Computed values

Q: What does r2SCAN give for Al2CNY6 (Fm-3m, no. 225)?
A: The Re εr at 633 nm wavelength is 8.7 and the Im(ε) at 633 nm is 24.

Q: What does r2SCAN give for CaGeO5Pd (C2/c, no. 15)?
A: The magnitude of CQ(Ge) is 13.3 MHz and the highest NQR transition frequency for Ge is 2.22 MHz.